DFT results

1. In3VO4Cl4 (Fmm2, orthorhombic): r2SCAN+D3(BJ) lowest optical phonon at the zone centre (negative if imaginary) 77.66 cm⁻¹
2. Nb4Ru (I4/m): PET-MAD-S 1.6 (machine-learned potential) lowest optical phonon at the zone centre (negative if imaginary) 126.3 cm⁻¹